- the gas-phase reaction Co(dmae)2 → Co(dmae) + dmae, dmae: 2-dimethylaminoethoxo: PBE0-D3(BJ) reactant Co-O distance to the leaving group 1.822 Å, reactant Co-N distance to the leaving group 1.972 Å, total Wiberg-Mayer bond order to the leaving ligand 0.86, net charge on the dissociating ligand in the undissociated reactant from Bader analysis -0.53 e, D_e to unrelaxed fragments 513 kJ/mol